DFT results

| crystal | symmetry | system | functional | remark | result |
|---|---|---|---|---|---|
| GeSi7 | Pmm2, #25 | +3% [100]/[010] shear strain | r2SCAN | without LO-TO splitting | maximum zone-center phonon frequency (no LO-TO splitting) 511 cm-1 |
| Cd4Zn3SeTe6 | Cm, #8 | - | PBEsol | - | hole eff. mass (directional harmonic avg.) 0.159 m_0 |
| Mg2AsO5 | Pnnm, #58 | uniaxial [010] strain of -1% | SevenNet-0 (machine-learned potential) | - | strain energy per atom 0.320 meV per atom; stress along the uniaxial loading direction (positive for tension) -0.747 GPa |
| ZrTe2 | - | two-dimensional (2D) nanosheet, biaxial in-plane strain ε = +0.75% | PBE | - | density of states N(E) averaged over approximately EF ± 0.2 eV 0.320 states/eV per atom |
| Cd4AsPCl2 | P1, #1 | - | PET-OMat-S+D3(BJ) (machine-learned potential) | - | atomic volume 28.3 Å3/atom |
| SnEuLi | P63mc, #186 | - | PBE+U | - | total magnetic moment per atom 2.43 Bohr magnetons per atom |
| B6N5P | P-62m, #189 | at 6 gigapascals | PBEsol | - | calculated band-gap energy 0.39 eV |
| NbTaLi2O6 | R3, #146 | (0001)-plane biaxial strain: +2% | PBE | - | atomic volume 11.2 Å3/atom |